First-principles data

## interstitial O near the interface of amorphous HfO2 on amorphous InGa3Zn2O8, 3.4 Å into the amorphous HfO2 from interface 2, bonded to 2 Hf + 1 O at charge +2, bonded to 3 Hf at charge -2
DFT (r2SCAN) results
remark: one site in one model; shallow levels aren't counted; includes a wider rearrangement of the stack; the defect moves or rebonds away from this site; its depth differs with its charge
q(EF = E_VBM), a-InGa₃Zn₂O₈: 1 e
equilibrium defect charge in the n-type limit, EF = EC of amorphous InGa₃Zn₂O₈: -2 e